Relaxed structures from a DFT study of the gas-phase oxidative addition TaHCp2 + HF → TaH2Cp2F

They can include metastable forms and fragments. Learned potentials proposed many of the starting structures.

The reactants' complex (10 C, 1 F, 12 H and 1 Ta atoms, triplet), relaxed in ωB97X-D3(BJ):
24
pbc="F F F"
Ta 0.068 0.203 -0.117
C 1.609 1.382 1.28
H 1.769 2.455 1.188
C 0.637 0.741 2.102
H -0.075 1.242 2.758
C 0.783 -0.671 1.944
H 0.201 -1.438 2.455
C 1.844 -0.905 1.022
H 2.207 -1.875 0.683
C 2.345 0.363 0.614
H 3.149 0.524 -0.101
C -1.531 0.173 -1.903
H -1.216 0.311 -2.935
C -1.91 1.21 -1.005
H -1.965 2.272 -1.237
C -2.223 0.601 0.245
H -2.568 1.12 1.139
C -2.042 -0.81 0.109
H -2.221 -1.557 0.882
C -1.613 -1.074 -1.224
H -1.383 -2.05 -1.65
H 1.036 0.436 -1.628
F 1.688 -1.744 -2.503
H 1.409 -0.909 -2.119
